Computed values

r²SCAN run on Y3Co7Cu2 in R-3m finished: electrons per atom (filled shells, Y 4d) = 2.4, band centre from the Fermi level (filled shells, Y 4d) = -2.43 eV, electrons per atom (filled shells, Co 3d) = 7.8, band centre from the Fermi level (filled shells, Co 3d) = -2.28 eV, electrons per atom (filled shells, Cu 3d) = 9.7, band centre from the Fermi level (filled shells, Cu 3d) = -3.36 eV
r²SCAN+rVV10 run on Ba4SnTeI2 in P2/m finished: electrons per atom (filled shells, Te 5s) = 1.9, band centre from the Fermi level (filled shells, Te 5s) = -11.38 eV, electrons per atom (filled shells, Te 5p) = 5.4, band centre from the Fermi level (filled shells, Te 5p) = -3.08 eV, electrons per atom (filled shells, I 5p) = 5.7, band centre from the Fermi level (filled shells, I 5p) = -4.89 eV
r²SCAN run on Ac2OS2 in P21/c finished: electrons per atom (filled shells, Ac 6d) = 1.4, band centre from the valence band top (filled shells, Ac 6d) = -2.45 eV, electrons per atom (filled shells, Ac 5f) = 0.4, band centre from the valence band top (filled shells, Ac 5f) = -1.86 eV, electrons per atom (filled shells, O 2p) = 4.7, band centre from the valence band top (filled shells, O 2p) = -2.12 eV
r²SCAN run on La3Ni2Au4 in C2/m finished: electrons per atom (filled shells, Au 5d) = 9.6, band centre from the Fermi level (filled shells, Au 5d) = -4.95 eV
r²SCAN+rVV10 run on Na8SiSb4 in Fd-3m finished: electrons per atom (filled shells, Si 3p) = 2.7, electrons per atom (filled shells, Sb 5s) = 1.7, band centre from the valence band top (filled shells, Sb 5s) = -8.18 eV, electrons per atom (filled shells, Sb 5p) = 4.4, band centre from the valence band top (filled shells, Sb 5p) = -1.25 eV
r²SCAN+rVV10 run on K6CdBr8 in Fm-3m finished: electrons per atom (filled shells, K 3p) = 6.0, band centre from the valence band top (filled shells, K 3p) = -11.55 eV, electrons per atom (filled shells, Cd 4d) = 10, band centre from the valence band top (filled shells, Cd 4d) = -6.54 eV, electrons per atom (filled shells, Br 4p) = 5.7, band centre from the valence band top (filled shells, Br 4p) = -0.70 eV
r²SCAN run on ZrIrPdCu in Pmmm finished: electrons per atom (filled shells, Cu 3d) = 9.7, band centre from the Fermi level (filled shells, Cu 3d) = -3.48 eV
r²SCAN run on SrAcTcN4 in P21/m finished: electrons per atom (filled shells, N 2p) = 4.0, band centre from the valence band top (filled shells, N 2p) = -1.80 eV
r²SCAN run on BaNb10SiO19 in P63 finished: electrons per atom (filled shells, Ba 5p) = 5.9, band centre from the valence band top (filled shells, Ba 5p) = -12.94 eV, electrons per atom (filled shells, Nb 4d) = 3.1, band centre from the valence band top (filled shells, Nb 4d) = -3.67 eV, electrons per atom (filled shells, Si 3p) = 0.8, band centre from the valence band top (filled shells, Si 3p) = -7.57 eV
r²SCAN run on Mg4NiGa in C2/c finished: electrons per atom (filled shells, Ni 3d) = 9.1, band centre from the Fermi level (filled shells, Ni 3d) = -1.64 eV, electrons per atom (filled shells, Ga 4s) = 1.7, band centre from the Fermi level (filled shells, Ga 4s) = -6.23 eV, electrons per atom (filled shells, Ga 4p) = 3.6, band centre from the Fermi level (filled shells, Ga 4p) = -2.38 eV
r²SCAN+rVV10 run on K2Sc2NpS6 in C2/m finished: electrons per atom (filled shells, S 3p) = 4.8, band centre from the valence band top (filled shells, S 3p) = -2.05 eV
r²SCAN run on LiScPaS4 in Imma finished: electrons per atom (filled shells, Sc 3d) = 1.5, electrons per atom (filled shells, Pa 6d) = 2.3, electrons per atom (filled shells, Pa 5f) = 1.8, band centre from the valence band top (filled shells, Pa 5f) = -1.43 eV, electrons per atom (filled shells, S 3p) = 4.7, band centre from the valence band top (filled shells, S 3p) = -3.73 eV
r²SCAN run on In2GaF8 in C2/m finished: electrons per atom (filled shells, Ga 4p) = 0.6, band centre from the Fermi level (filled shells, Ga 4p) = -8.49 eV, electrons per atom (filled shells, F 2p) = 5.5, band centre from the Fermi level (filled shells, F 2p) = -7.13 eV
r²SCAN run on CsGaHP3O10 in P2/c finished: electrons per atom (filled shells, H 1s) = 0.4, band centre from the valence band top (filled shells, H 1s) = -7.74 eV, electrons per atom (filled shells, P 3p) = 1.1, band centre from the valence band top (filled shells, P 3p) = -5.44 eV, electrons per atom (filled shells, O 2p) = 5.0, band centre from the valence band top (filled shells, O 2p) = -2.79 eV
r²SCAN run on Ba3Ca3Cr2N8 in P212121 finished: electrons per atom (filled shells, Ba 5p) = 5.9, band centre from the valence band top (filled shells, Ba 5p) = -11.80 eV, electrons per atom (filled shells, Cr 3d) = 4.4, band centre from the valence band top (filled shells, Cr 3d) = -3.08 eV, electrons per atom (filled shells, N 2p) = 4.4, band centre from the valence band top (filled shells, N 2p) = -1.84 eV
r²SCAN run on Sc2HfCu4Ge4 in Immm finished: electrons per atom (filled shells, Ge 4s) = 1.4, band centre from the Fermi level (filled shells, Ge 4s) = -9.66 eV, electrons per atom (filled shells, Ge 4p) = 3.4, band centre from the Fermi level (filled shells, Ge 4p) = -3.73 eV
r²SCAN run on EuMg2Si2 in I4/mmm finished: electrons per atom (filled shells, Eu 5d) = 1.9, band centre from the Fermi level (filled shells, Eu 5d) = -3.00 eV, electrons per atom (filled shells, Eu 4f) = 6.8, band centre from the Fermi level (filled shells, Eu 4f) = -0.52 eV, electrons per atom (filled shells, Si 3p) = 3.6, band centre from the Fermi level (filled shells, Si 3p) = -2.77 eV
r²SCAN run on Pr3NbO4Cl6 in P63/m finished: electrons per atom (filled shells, Cl 3p) = 5.4, band centre from the valence band top (filled shells, Cl 3p) = -1.44 eV
r²SCAN run on NbPd15Sn4 in P4/mmm finished: electrons per atom (filled shells, Nb 4d) = 3.9, band centre from the Fermi level (filled shells, Nb 4d) = -3.63 eV, electrons per atom (filled shells, Pd 4d) = 9.3, band centre from the Fermi level (filled shells, Pd 4d) = -3.25 eV, electrons per atom (filled shells, Sn 5s) = 1.4, band centre from the Fermi level (filled shells, Sn 5s) = -7.94 eV
r²SCAN+rVV10 run on Cd2TeS in R3m finished: electrons per atom (filled shells, S 3p) = 5.2, band centre from the valence band top (filled shells, S 3p) = -2.98 eV
r²SCAN+rVV10 run on Sn3AsTeSe in P21/m finished: electrons per atom (filled shells, Sn 5s) = 1.8, band centre from the Fermi level (filled shells, Sn 5s) = -6.38 eV, electrons per atom (filled shells, Sn 5p) = 1.9, electrons per atom (filled shells, As 4s) = 1.7, band centre from the Fermi level (filled shells, As 4s) = -10.86 eV, electrons per atom (filled shells, As 4p) = 3.6
r²SCAN+rVV10 run on LaAgGeTe3 in P21/m finished: electrons per atom (filled shells, Ag 4d) = 9.9, band centre from the valence band top (filled shells, Ag 4d) = -4.29 eV, electrons per atom (filled shells, La 5d) = 1.9, electrons per atom (filled shells, La 4f) = 0.2, band centre from the valence band top (filled shells, La 4f) = -1.37 eV, electrons per atom (filled shells, Ge 4s) = 1.9
r²SCAN run on ScMn6Fe6 in Immm finished: electrons per atom (filled shells, Sc 3d) = 1.9, band centre from the Fermi level (filled shells, Sc 3d) = -1.96 eV, electrons per atom (filled shells, Mn 3d) = 5.6, band centre from the Fermi level (filled shells, Mn 3d) = -3.17 eV, electrons per atom (filled shells, Fe 3d) = 6.8, band centre from the Fermi level (filled shells, Fe 3d) = -2.52 eV
r²SCAN run on K2ZnSn in Cmcm finished: electrons per atom (filled shells, K 3p) = 6.0, band centre from the valence band top (filled shells, K 3p) = -15.35 eV, electrons per atom (filled shells, Zn 3d) = 10, band centre from the valence band top (filled shells, Zn 3d) = -7.23 eV, electrons per atom (filled shells, Sn 5s) = 1.7, band centre from the valence band top (filled shells, Sn 5s) = -6.62 eV